* Zn2CdSnO4 (#44): HSE06 CBM effective mass 0.68 m0
* urea (CH4N2O) (P-421m): r2SCAN+rVV10 CBM effective mass 0.75 m0
* CuHgAlTe3 (Cm): TASK (remark: doubtful) CBM effective mass 0.12 m0
* titanite-type CaGe2O5 (#15), +1.2% biaxial strain in the (100) plane: r²SCAN CBM effective mass 0.34 m0
* In4GaScN6 (#143), on the lattice of In4GaAlN6: PBEsol CBM effective mass 0.17 m0
* Be6CdHgTe8 (F-43m): LDA CBM effective mass 0.14 m0
* C8H6CrS4 (#2): HSE06 CBM effective mass 1.67 m0
* XeC2O4F2 (#12), -4.5% biaxial strain in the (100) plane, other dimensions held: HSE12 CBM effective mass 2.04 m0
* orthorhombic ZnGeN2 (Pna21), +2.25% uniaxial strain along [100], other dimensions held: mBJ CBM effective mass 0.24 m0
* carbon dioxide-III: BEEF-vdW CBM effective mass 0.73 m0
* BaCaHgP2 (#36): r²SCAN CBM effective mass 0.20 m0
* In2Al5As6P (R3m): r²SCAN CBM effective mass 0.34 m0
* Pt5PdS12 (#12), +1.6% uniaxial strain along [100]: rev-vdW-DF2 CBM effective mass 0.29 m0
* PbCd4Se5 (#44), -4.5% uniaxial strain along [001]: PBEsol CBM effective mass 0.55 m0
* BaAl2ZrO6 (#123): mBJ CBM effective mass 0.82 m0
* CsRbPdH4 (#119): HSE06 CBM effective mass 0.71 m0
* CaMgPH (#166), +2% biaxial strain in the (0001) plane: TPSS CBM effective mass 0.49 m0
* In2Al2As3Sb (Fmm2): SCAN+rVV10 CBM effective mass 0.07 m0
* ordered Ta0.5Nb0.5I3Br (#5), -0.75% uniaxial strain along [010]: rVV10 (remark: doubtful: the gap is so narrow that the bands may be inverted) CBM effective mass 1.18 m0
* C26H10N4O4 (P-1): rVV10 (remark: doubtful) CBM effective mass 1.14 m0
* Hf2RuPdP2 (#115): r²SCAN CBM effective mass 0.53 m0
* AlGaS2Te (#25), +4.5% shear strain between [100] and [001]: r2SCAN+rVV10 (remark: doubtful) CBM effective mass 0.53 m0
* ZnPbHg4S2Se4 (#8): PBEsol CBM effective mass 0.24 m0
* barium hexafluorostannate (BaSnF6) (#225), -1.6% biaxial strain in the (111) plane: HSE06 CBM effective mass 0.68 m0